DFT results

Compound, Symmetry, System, Method, Remark, Magnetic moment [μB/atom], observed
TiFeS2, P-3m1, "(10-10) surface, 11.6 Å film", vdW-DF2, doubtful, 0.6, -
FeB, I4₁/amd, -, DFT (r2SCAN), -, 0.8, "FeB (FeB type, Pnma): saturation moment per atom = 0.56 μB (bulk magnetic measurements)"
LaMnSi₂(0 0 1) surface, Cmcm, 6.0-Å-thick slab, r2SCAN+rVV10, -, 0.7, -
RuVO3, R3c, -, revPBE, -, 0.2, -